Calculated properties

Q: What does r2SCAN+rVV10 give for the in-layer W interstitial defect in free-standing ML 2H-WTe$_{2}$?
A: The most stable charge with Fermi level in mid gap is 0.00 e.

Q: What does ωB97M-V/SMD//B3LYP-D4 give for the second transition state in the aqueous cleavage of the Si-C bond of Si(OH)F2-CH2SiH3 (a cluster model of SiC or SiCO) by OH⁻ (3 further explicit waters, etchant at 1 mol/L, associative path; at this point: Si-C breaks and H transfer)?
A: The Si-C Wiberg bond order (bond to the leaving group) is 0.17, the intrinsic atomic orbital charge on the central Si is 1.99 e and the intrinsic atomic orbital charge on the leaving C is -1.20 e.

Q: What does ωB97M-V//PBE0-D3(BJ) give for gaseous Rh(MeCp)(cod) (cod: 1,5-cyclooctadiene)?
A: The ground-state spin multiplicity is 1.

Q: What does ωB97X-D3(BJ) give for gaseous B(OH)3⁺ (doublet, cation of: trihydroxyborane)?
A: The Hirshfeld charge on the B atom is 0.46 e, the least positive Hirshfeld charge on one hydroxo ligand is 0.07 e, the most positive Hirshfeld charge on one hydroxo ligand is 0.26 e, the Hirshfeld spin population on the B atom is 0.01, the lowest Hirshfeld spin population on one hydroxo ligand is 0.00 and the highest Hirshfeld spin population on one hydroxo ligand is 0.53.

Task: estimate the B2GP-PLYP-D3(BJ)//ωB97X-D3(BJ) result for the gas-phase dissociative ionization e⁻ + MnBr(CO) → Mn(CO)⁺ + Br + 2 e⁻ (remark: not checked against measurements; spin-contaminated).
Answer: thermochemical threshold energy at 0 K 9.97 eV

Task: estimate the DD-r2SCAN result for an interstitial hydrogen atom ($\mathrm{H_{i}}$) in 4H-SiC (net spin 1 μB at charge 0 and 0 μB at charge -1, in a metastable form at charge -1) (remark: one charge is never the lowest (negative U); such barriers missed their lab check, and real ones can be far lower).
Answer: classical capture barrier from the configuration-coordinate curves (electron capture at charge 0) 0.87 eV, Marcus capture barrier (electron capture at charge 0) 0.77 eV and Marcus capture barrier (hole capture at charge -1) 0.16 eV

Task: estimate the PBE0-D3(BJ) result for the gas-phase reaction SiEt(OMe)3 → SiH(OMe)3 + C2H4 (remark: not checked against measurements).
Answer: reaction enthalpy at 298 K 150.3 kJ/mol and reaction entropy at 298 K and 1 bar 158 J/(mol K)

Q: What does binary-encounter-Bethe (BEB) theory on Hartree-Fock orbitals with an ωB97M-V threshold give for gaseous GaCpMe2 (name: (cyclopentadienyl)dimethylgallium) (remark: not checked against measurements)?
A: The total electron-impact ionization cross section at 10 eV is 0.729 Å², the total electron-impact ionization cross section at 12 eV is 1.72 Å², the total electron-impact ionization cross section at 15 eV is 3.48 Å², the total electron-impact ionization cross section at 20 eV is 7.78 Å², the total electron-impact ionization cross section at 30 eV is 13.9 Å² and the total electron-impact ionization cross section at 50 eV is 19.0 Å².

Q: What does LDA give for layered hexagonal phase of Al$_{0.67}$Sc$_{0.33}$N with an yttrium cation fraction of 8.33%, constrained to stay flat (clamped to the wurtzite phase's (0001) plane at +1% biaxial strain, one quasi-random Al28Sc16Y4N48 cell) (remark: the same calculation in HSE06 missed its lab check)?
A: The calculated band gap (counting any defect levels) is 0.97 eV.

Q: What does ωB97M-V//ωB97X-D3(BJ) give for the gas-phase dissociative ionization e⁻ + V(OiPr)3 → V(OiPr)2 + OiPr⁺ (rearranged) + 2 e⁻ (remark: not checked against measurements)?
A: The thermochemical threshold energy at 0 K is 9.07 eV.

Q: What does HSE06 on r2SCAN geometries give for the 3C polytype of SiC (F-43m) in which antimony substitutes for 1.56% of the silicon atoms (7.6×10²⁰ dopants per cm³) (periodic array of neutral dopants, at the undoped r2SCAN lattice, no spin-orbit coupling) (remark: not checked against measurements)?
A: The Fermi level above the conduction band edge (undoped host with as many electrons in rigid bands) is 0.431 eV and the density of states at the Fermi level (undoped host with as many electrons in rigid bands) is 2.8e+21 per eV per cm³.

Task: estimate the r2SCAN result for wurtzite ZnO alloyed with Be at 50% of the cation sites (stress-free, one quasi-random Zn24Be24O48 cell) (remark: not checked against measurements; functionals disagree widely).
Answer: electromechanical coupling kt² 1.2 %

Task: estimate the rev-vdW-DF2//r2SCAN+rVV10 result for TMA adsorbed on Ge(100)-(2×1) with one Cl on each dimer atom (coverage 0.78 per nm², intact) (remark: not checked against measurements; counts from the monomer, though the vapour can be largely dimers; at best metastable, as a reacted form is lower in r2SCAN+rVV10).
Answer: adsorption energy (negative if bound) -0.35 eV

Q: What does HSE06 (relaxed in HSE06) give for vacant O site in amorphous In–Ga–Zn oxide (In:Ga:Zn = 3:2:1) (174-atom sample no. 5) (remark: a learned potential made the glass; not checked against measurements; the RPA puts such levels lower in energy)?
A: The transition level below conduction band (+2/0, between each charge's most stable site) is -0.08 eV.

Q: What does r2SCAN-D4//ωB97X-D3(BJ) give for the gas-phase dissociative electron attachment e⁻ + HfF4(thf) → HfF3(thf) + F⁻ (thf: tetrahydrofuran) (remark: not checked against measurements)?
A: The thermochemical threshold energy at 0 K is 3.69 eV.

Task: estimate the harmonic transition-state theory on r2SCAN+rVV10//rev-vdW-DF2 result for cyclo[CH$_{2}$CH$_{2}$CH$_{2}$CH$_{2}$CH$_{2}$CH]* → cyclo[CH$_{2}$CH$_{2}$CH$_{2}$CH$_{2}$CHCH]* + H* on Ru/Si-terminated CsCl-type RuSi(110) (remark: the same calculation in rev-vdW-DF2 missed its lab check on barriers).
Answer: log10 of the forward rate constant in s⁻¹ (200 °C) 5.1, log10 of the forward rate constant in s⁻¹ (300 °C) 6.6, log10 of the forward rate constant in s⁻¹ (400 °C) 7.7 and log10 of the backward rate constant in s⁻¹ (300 °C, per site at unit coverages) 5.4

Q: What does r2SCAN+rVV10 give for NH$_{3}$/Si(100)-(2×1)-F (one F bonded to each dimer atom) (coverage 0.85 per nm², intact)?
A: The shortest nonbonded distance from adsorbate N to surface Si is 3.12 Å and the largest change in N-H bond length on adsorption is 0.001 Å.

Q: What does RPBE//r2SCAN+rVV10 give for the reaction Hf* + 4 F* + 4 HCl(g) → Hf vacancy + HfCl4(g) + 4 HF(g) at a top Hf atom (originally bonded to already come out onto the surface, 6.3 Å from its site, and has 6 F) on fluorinated monoclinic HfO2(-111), with 18.3 F per nm² (in a rebuilt form of the surface, 1.31 nm² cell) (remark: r2SCAN+rVV10 missed its lab check on which materials etch; the surface has many rebuilt forms, and lower ones may exist; the surface is metastable, as it has a lower form)?
A: The overall reaction energy per atom removed is 1.94 eV.

Task: estimate the r2SCAN result for V replacing Ti at the I$_{2}$ fault, (0001) plane, in Ti (#194) (remark: not checked against measurements; an electronic state is unsure; this method probably overstates the magnetism).
Answer: segregation energy (on the site nearest the fault plane, negative if bound) -0.194 eV

Task: estimate the r2SCAN+rVV10 result for the reaction O-H* + Hf(MeCp)2Me2 → O-Hf(MeCp)2Me* + CH4 (Hf(MeCp)2Me2 = dimethylbis(methylcyclopentadienyl)hafnium) on hydroxylated m-ZrO$_{2}$($\bar{1}$11), bridging OH coverage 4.5 nm⁻² (1.33 nm² cell) (remark: this method missed its lab check on barriers; a lower path may exist).
Answer: activation barrier (from the adsorbed state) 0.48 eV and transition-state energy (relative to the separated reactants) -0.64 eV

Q: What does PBE0-D3(BJ) give for gaseous Mo(OEt)4?
A: The shortest Mo-O distance (centre to ligand) is 1.881 Å, the longest Mo-O distance (centre to ligand) is 1.939 Å, the intrinsic atomic orbital charge on the central Mo is 1.56 e and the Bader charge on the central Mo is 2.23 e.

Task: estimate the transition-state theory on PBE0-D3(BJ)//ωB97M-V result for the gas-phase reaction MoO2HF → MoO2 + HF (remark: not checked against measurements; the saddle lies below the separated products; the products need a change of spin).
Answer: log10 of the high-pressure rate constant in s⁻¹ (200 °C) -17.3, log10 of the high-pressure rate constant in s⁻¹ (300 °C) -11.9 and log10 of the high-pressure rate constant in s⁻¹ (400 °C) -8.1

Task: estimate the PBEsol ΔSCF on r2SCAN+rVV10 geometries result for a surface Co atom (bonded to 7 Si, and to Cl of the adsorbate; 0.5 Å below the adsorbate-free surface's top heavy atom; one of 2 alike) beside reacted Cl2 (split into 2 × Cl (on Co and Si)) on CoSi$_{2}$(111) (bare, Si-Co-Si termination) (coverage 0.91 per nm²) (remark: its lab check passed, but had no case like this; other products may be lower).
Answer: core-level Co 2p3/2 binding-energy shift (relative to the substrate's own line) -0.29 eV

Task: estimate the HSE06 (partly with r2SCAN force constants) + T-matrix and Boltzmann transport result for Mo on Ga's site in zinc-blende GaAs (F-43m) (charge -1, no free-carrier scattering) (remark: the same calculation in r2SCAN missed its lab check on dopants that give free carriers; the defect's scattering is probably a little low; the change in the bonds probably reaches beyond the atoms calculated; from a small supercell, whose images affect the defect strongly).
Answer: threshold defect concentration (lowering the lattice thermal conductivity at 300 K by 10%) 5e+19 cm⁻³ and threshold defect concentration (lowering the lattice thermal conductivity at 300 K by 50%) 7.6e+20 cm⁻³

Task: estimate the r2SCAN+rVV10 result for the reaction O-H* + Ru(EtCp)(NC4H4) → O-Ru(EtCp)* + pyrrole (Ru(EtCp)(NC4H4) = (ethylcyclopentadienyl)(pyrrolyl)ruthenium) on amorphous SiO$_{2}$ surface bearing 4.1 OH groups per nm² (1.45 nm² cell) (remark: this method missed its lab check on barriers; a lower path may exist; one patch of a glass that a learned potential made; the slab has a lower form).
Answer: activation barrier (from the adsorbed state) 1.04 eV and transition-state energy (relative to the separated reactants) -0.46 eV

Q: What does harmonic transition-state theory on optB88-vdW//rev-vdW-DF2 give for the reaction Ni(Cp)* → Ni* + (Cp)* on Al/Ni-terminated NiAl(110) precovered with 2.4 Ni(Cp) per nm² (1.64 nm² cell) (remark: the same calculation in rev-vdW-DF2 missed its lab check on clean surfaces' barriers; the barrier may be too high, as the path starts above the reactants' lowest state; the saddle has no imaginary mode on a rigid slab; a lower path may have been missed; DFT didn't follow the whole path)?
A: The log10 of the forward rate constant in s⁻¹ (200 °C) is -1.3, the log10 of the forward rate constant in s⁻¹ (300 °C) is 1.2, the log10 of the forward rate constant in s⁻¹ (400 °C) is 3.0 and the log10 of the backward rate constant in s⁻¹ (300 °C, per site at unit coverages) is 8.5.

Q: What does rev-vdW-DF2 give for N-site Ga substitutional in a freestanding hexagonal BN sheet (remark: depends on the cell's size; a lower bound, as the guest's own compounds aren't counted; not checked against measurements)?
A: The formation energy when neutral (B-rich, with Ga from solid Ga) is 5.77 eV and the formation energy when neutral (N-rich, with Ga from solid Ga) is 8.32 eV.

Task: estimate the LAK on r2SCAN geometries result for β-Ga$_{2}$O$_{3}$:Ta (C2/m, [Ta] = 9.5×10²⁰ cm⁻³, on 2.5% of Ga sites) (periodic array of neutral dopants, site beside 6 O, at the undoped r2SCAN lattice, no spin-orbit coupling) (remark: not checked against measurements).
Answer: band velocity relative to the undoped band's (corrected for the array's band folding, at the Fermi surface) 0.98, spectral weight kept by the unfolded band (at the Fermi surface) 97 %, share of the band on Ta (at the Fermi surface) 1.7 % and share of the band on the replaced atom before doping (at the Fermi surface) 1.3 %

Task: estimate the rev-vdW-DF2//r2SCAN+rVV10 result for the reaction [C4H10O3P]* + HfCl4 → Cl* + [C4H10O3P]HfCl3* at a full inhibitor layer of butylphosphonic acid (bound by BuPO3H2 → PC4H10O3* + ½ H2; 5.4 per nm²) on bare Cu(111) surface (1.48 nm² cell) (remark: not checked against measurements; includes a rearrangement of the surface).
Answer: reaction energy (from the separated reactants to the adsorbed products) 0.22 eV

Q: What does optB88-vdW//rev-vdW-DF2 give for SiCl$_{3}$N(CH$_{3}$)$_{2}$ on Si-terminated C54-TiSi$_{2}$(111) (remark: the same calculation in rev-vdW-DF2 missed its lab check)?
A: The adsorption energy (negative if bound) is -0.79 eV and the formation energy (against CH4(g), NH3(g), SiH4(g), HCl(g) and H2(g)) is -2.01 eV.

Q: What does r2SCAN+rVV10//rev-vdW-DF2 give for the reaction SiHCl3* → SiHCl2* + Cl* on Si-terminated tetragonal WSi2(112) (remark: not checked against measurements)?
A: The reaction energy (each species adsorbed separately) is -1.50 eV.

Task: estimate the r2SCAN+rVV10 result for C$_{2}$H$_{4}$/Mo(110), clean surface (coverage 0.89 per nm², intact) (remark: at best metastable, as a reacted form is lower in r2SCAN+rVV10).
Answer: shortest bond from adsorbate C to surface Mo 2.18 Å, shortest bond from adsorbate H to surface Mo 2.04 Å, largest change in C-C bond length on adsorption 0.178 Å and largest change in C-H bond length on adsorption 0.060 Å